Simulation summary

orthorhombic W$_{2}$MoO$_{9}$ in #65 / PBE0@PBE / calculated band gap: 2.45 eV